First-principles data

* amorphous SiO2 surface bearing 4.1 OH groups per nm², reaction O-H* + HfCl4 → O-HfCl3* + HCl at a full inhibitor layer of butylphosphonic acid (bound by BuPO3H2 + OH* → PC4H10O3* + H2O; 3.4 per nm²), less one molecule per cell,, 1.45 nm² of surface per supercell: HSE06-D3(BJ)//r²SCAN+rVV10 (remark: not checked against measurements; one patch of a glass that a learned potential made; the slab has a lower form) ΔE‡ relative to the separated reactants -1.17 eV, Ea from the adsorbed state 1.23 eV, ETS(inhibited) − ETS(uninhibited), each at its best site -0.44 eV, adsorbed-product state energy with respect to the isolated reactants -1.22 eV, energy of the separated products relative to the separated reactants -1.15 eV